Calculated properties

* Sr3Ga10GeO20 in C2/m: HSE06 hybrid DFT computed energy gap 4.55 eV